Calculated properties

| compound | space group | functional | volume [Å³/atom] |
|---|---|---|---|
| Ti$_2$W | I4/mmm | rMS-RPBEl | 16.6 |